First-principles data

When InGaS2 (space group I4/mcm) is calculated with rev-vdW-DF2, the net magnetic moment μ is 0.00 μB/atom. We ran r2SCAN+rVV10 on silver nitrate (space group R3m) and found that its mass per unit volume is 4.79 g/cm^3, its decomposition energy (negative if stable) is 19 meV per atom and its cohesive energy per atom is 3.62 eV/atom. Measurements on AgNO3 (Pbca) find a density of 4.4 g/cm³ (298 K). We ran hybrid DFT (HSE06) on alpha-sodium aluminate and found that its calculated E_gap is 6.84 eV. We ran Boltzmann equation in PET-MAD, on a structure that the potential relaxed and DFT didn't on CaBe2As2 (space group P-3m1) (temperature: 300, grain: 50) and found that its MLIP-BTE ⟨κ_lat⟩ at 300 K is 22.76 W/mK, its κ_L along the highest-κ_L direction (BTE, MLIP, 300 K) is 27.12 W/mK, its MLIP-BTE phonon thermal conductivity at 300 K, minimised over all directions is 14.03 W/mK, its ratio of maximum to minimum directional lattice thermal conductivity at 300 K from the Boltzmann transport equation with a machine learning interatomic potential is 1.93, its isotropic average of κ_l at 300 K in the absence of isotopic disorder (MLFF-based Boltzmann transport calculation) is 23.07 W/mK and its phonon ⟨Γ/ω⟩ at 300 K (MLIP, BTE) is 0.7 %.